{"formula": "ScPdLiAl", "sg": "F-43m", "case": "on the lattice of ScNiLiAl", "xc": "BEEF-vdW", "calculated band gap [eV]": 0.00}
{"formula": "BaCrS2", "sg": "P4/nmm", "xc": "DFT-LDA", "calculated band gap [eV]": 0.00}
{"formula": "C19Cr2Fe3O19Sb2", "sg": "P-1", "case": "-3% uniaxial strain along [010], other dimensions held", "xc": "TASK", "calculated band gap [eV]": 1.92}
{"formula": "ScV2", "sg": "P6/mmm", "xc": "HSE12s", "calculated band gap [eV]": 0.00}
{"formula": "La2Au6Tl", "sg": "P-3m1", "xc": "hybrid DFT (HSE06)", "calculated band gap [eV]": 0.00}
{"formula": "Nb3WCo2Ge3", "sg": "Amm2", "xc": "hybrid DFT (HSE06)", "calculated band gap [eV]": 0.00}
{"formula": "ordered In0.75Al0.25Sb", "sg": "Pc", "xc": "hybrid DFT (HSE06)", "calculated band gap [eV]": 0.75}
{"formula": "CaAu4Sn", "sg": "F-43m", "xc": "hybrid DFT (HSE06)", "calculated band gap [eV]": 0.00}